According to DFT (r2SCAN), Ca2NiPdZn (space group Imm2) has a volume of 20.1 Å³ per atom.
According to DFT (r2SCAN), CoMn (space group R-3m) has an absorption of a small sphere in water (400 to 700 nm) of 14 μm²/μm³ and an absorption of a small sphere in water (700 to 1350 nm) of 4.6 μm²/μm³.
At the r²SCAN shifted to the HSE06 gap level, Ca3Ga2N4 (space group C2/c) shows an onset of direct absorption at 1 per μm of 3.26 eV, a calculated onset above band gap of 0.08 eV, an onset of direct absorption at 10 per μm of 4.25 eV, a direct absorption at 589 nm of 0.00 per μm and an efficiency of an ideal solar cell 0.5 μm thick by direct absorption of 2.4 %.
According to hybrid DFT (HSE06), BiFeO6PbTi (space group Imm2) has a calculated least direct gap of 3.44 eV and a calculated band gap with spin-orbit coupling of 2.61 eV.
According to DFT (r2SCAN), Cl6LiMgY (space group P-31c) has a mean electron effective mass of 2.80 electron masses.
According to DFT (r2SCAN), Li3Np2PdS6 (space group C2/m) has a mean electron effective mass of 8.60 electron masses.
According to r²SCAN+rVV10 shifted to the HSE06 gap, CsAuSiSe3 (space group C2/m) has a refractive index at 589 nm (at 6° from a) of 2.24, a refractive index at 589 nm (along b) of 2.35 and a refractive index at 589 nm (nearly perpendicular to the ab plane) of 2.52.
According to DFT (r2SCAN), AuFe2Pd8 (space group C2/m) has a sizes of spin moments (with spin-orbit coupling, Fe) of 3.54 μB, a sizes of spin moments (with spin-orbit coupling, Pd) of 0.29 μB and a net spin moment (with spin-orbit coupling) of 9.16 μB per formula unit.
According to r²SCAN+rVV10, Br2Cl4Rb2Th (space group I4/mmm) has a field gradient Vzz (Cl) of 0.33 ×10²¹ V/m², a field gradient's asymmetry (Cl) of 0.26, a quadrupole coupling size (Cl) of 0.647 MHz and a highest NQR line (Cl) of 0.327 MHz.
According to r²SCAN+rVV10, diamminecadmium chloride (space group C2/m) has a nearest neighbours (N–H) of 1.02 Å, a nearest neighbours (Cd–N) of 2.25 Å and a nearest neighbours (H–Cl) of 2.45 Å.
At the hybrid DFT (HSE06) level, SrBi2O4 (space group C2/m) shows a calculated band gap of 3.73 eV.
At the DFT (r2SCAN) level, Ra3Cm2MoO9 (space group P-3m1) shows an electron mass (in the ab plane) of 1.2 m_e and an electron mass (along c) of 2.3 m_e.
According to DFT (r2SCAN), Ag2InLa2 (space group Cmmm) has a permittivity at 633 nm (ε1) of -4.9 and a permittivity at 633 nm (ε2) of 18.
According to r²SCAN+U+rVV10, cesium nickel chloride (space group P63/mmc) has an electron density of states mass of 13 m_e, an effective density of conduction states at 300 K of 1.2e+21 per cm³, a distance to the next conduction band of its spin of 0.00 eV, a hole mass of 4.5 m_e, a hole density of states mass of 9.6 m_e and an effective density of valence states at 300 K of 7.5e+20 per cm³.
At the DFT (r2SCAN) level, V5W5Si6 (space group Amm2) shows an electrons per atom (filled shells, V 3d) of 4.1, a band centre from the Fermi level (filled shells, V 3d) of -2.27 eV, an electrons per atom (filled shells, W 5d) of 5.1, a band centre from the Fermi level (filled shells, W 5d) of -2.93 eV, an electrons per atom (filled shells, Si 3p) of 2.9 and a band centre from the Fermi level (filled shells, Si 3p) of -4.42 eV.
According to r²SCAN + SOC, PaSe3Tl (space group R-3) has a valence spin splitting of 0.00 meV, a valence spin splitting coefficient α of 0.00 eV Å, a conduction spin splitting of 0.00 meV and a conduction spin splitting coefficient α of 0.00 eV Å.
At the DFT (r2SCAN) level, Sr6Pt11Sn12 (space group Ibam) shows a formation energy of -0.86 eV per atom.
According to r²SCAN+rVV10, La3CoTe (space group P63/m) has a resistivity times mean free path along worst axis of 53.1 ×10⁻¹⁶ Ω m² and a spin polarisation of current of 22 %.
At the DFT (r2SCAN) level, Ge4PrRh6 (space group P-6m2) shows an interband ε2 (3 eV) of 15 and an interband ε2 (5 eV) of 9.5.
At the DFT (r2SCAN) level, LaCuGeF (space group P4/nmm) shows a states at the Fermi level of 0.35 per eV per atom.
At the DFT (r2SCAN) level, As3PtSe4Y8 (space group R-3m) shows a magnetisation of 0.021 T and a spin polarisation at Fermi level of 10 %.
At the DFT (r2SCAN) level, BCoFe (space group Pmma) shows a formation energy of -0.24 eV per atom.
According to r²SCAN+rVV10, Cl8H2NaRe (space group P-1) has an elastic constant (C11) of 23.7 GPa, an elastic constant (C12) of 4.4 GPa, an elastic constant (C13) of 7.6 GPa, an elastic constant (C22) of 22.3 GPa, an elastic constant (C23) of 6.6 GPa and an elastic constant (C33) of 32.4 GPa.
At the DFT (r2SCAN) level, BaCa2LaPd (space group P4/mmm) (remark: metallic, and in good metals electrons carry most of the heat) shows a bulk over shear modulus of 1.85, a longitudinal sound speed of 3.46 km/s, a transverse sound speed of 1.94 km/s, a mean sound speed of 2.16 km/s, a Debye temperature of 189 K and a minimum lattice thermal conductivity of 0.35 W/(m K).